crystal & space group & case & functional & remark & binding energy for Ti_Hf⁰ + Vac_Hf⁰ -> (Ti_Hf-Vac_Hf)⁰ (isolated defects minus complex) [eV] \\
\hline
monoclinic HfO2 & P21/c & Ti on Hf's site next to a vacancy of Hf & PBE0 & the host may rearrange around Ti_Hf–v_Hf(0); Ti_Hf–v_Hf can rearrange into a lower defect; the host may rearrange around v_Hf(0) & 0.43 \\